Calculated properties

- orthorhombic Zr4Sn (Imma): r²SCAN CIELAB lightness L* 78, redness (a*) 3, CIE 1976 b* coordinate 2, C* value in CIELAB color space 4
- cubic Cs2AgGdCl6 (Fm-3m): r²SCAN+rVV10 shifted to the HSE06 gap zero-frequency electronic refractive index 1.70, high-frequency dielectric constant 2.88, real part of the complex refractive index at 589 nm 1.72, Abbe number Vd 52, optical absorption edge at 1 μm⁻¹ (direct transitions only) 5.57 eV, calculated offset of the absorption onset above the band gap 0.32 eV
- trigonal CsBaPuCl6 (P-31c): r²SCAN+U net magnetization 0.16 T
- Mg5AgAu3 (P63/mcm): r²SCAN ħω_p 6.16 eV, Fermi velocity vF (rms) 10.0 ×10⁵ m/s, product of resistivity and mean free path 13.6 ×10⁻¹⁶ Ω m², smallest principal plasma frequency 6.00 eV, Drude plasma energy (maximum over directions) 6.47 eV, ρ × λ (best axis) 12.0 ×10⁻¹⁶ Ω m²
- SrSn2 (Fd-3m): r²SCAN density of states at the Fermi level with spin-orbit coupling 0.26 per eV per atom
- TlAg2SnCl8 (P-1): r²SCAN+rVV10 Tl 6s contribution to N(EF) in states per eV per Tl atom 0.75, Tl 6p contribution to N(EF) in states per eV per Tl atom 0.013, Ag 4d contribution to N(EF) in states per eV per Ag atom 0.14, Sn 5s contribution to N(EF) in states per eV per Sn atom 0.007, Sn 5p contribution to N(EF) in states per eV per Sn atom 0.003, Cl 3p contribution to N(EF) in states per eV per Cl atom 0.15
- tetragonal Sr2Ir3AgSn4 (P-4m2): r²SCAN ρλ along the worst axis 34.5 ×10⁻¹⁶ Ω m²
- tetragonal BaAu2Sn2 (I4/mmm): r²SCAN ε2^inter(3 eV) 12, ε2^inter(5 eV) 6.3
- orthorhombic Pt3In2As (Cmcm): r²SCAN unscreened free-carrier plasma energy ħω_p 4.94 eV, minimum principal-axis bare plasma energy ħω_p,min 4.62 eV, position of the lowest plasmon resonance 12.34 eV, localised surface plasmon Q factor (−ε1/ε2) for 633 nm light 0.46, solar absorptance αs (opaque) 36 %, daylight transmittance of a 10 nm film 33 %
- tetragonal Ca5Zn4Al (P4/mmm): r²SCAN Bader volume averaged over Ca sites 15.4 Å3, Bader volume averaged over Zn sites 33.3 Å3, Bader volume averaged over Al sites 36.4 Å3
- Rb2BaZn3F12 (R-3m): r²SCAN site-resolved magnetic moment (Zn) 0.22 μ_B
- monoclinic Sr2Ir2Si (C2/c): r²SCAN elastic constant C44 34.1 GPa, elastic constant C55 44.7 GPa, elastic constant C66 43.2 GPa, elastic constant C15 -12.6 GPa, elastic constant C25 -1.3 GPa, elastic constant C35 -7.4 GPa
- Ba5PtAu2O (Cmc21): HSE06 calculated VBM–CBM gap 0.00 eV
- rhombohedral Bi2ZnPdO6 (R3): r²SCAN + SOC spin splitting ΔEVB 0.00 meV, conduction band spin-splitting energy 3 meV, conduction-band spin-splitting coefficient α 0.18 eV Å
- orthorhombic Ta5Ga2As (Fmmm): r²SCAN avg. Bader charge (Ta) 0.66 e, avg. Bader charge (Ga) -0.94 e, avg. Bader charge (As) -1.40 e
- LaPtAs (P63/mmc): r²SCAN optical absorption per unit volume of a small spherical particle in water between 400 and 700 nm 12 μm²/μm³, optical absorption per unit volume of a small spherical particle in water between 700 and 1350 nm 3.7 μm²/μm³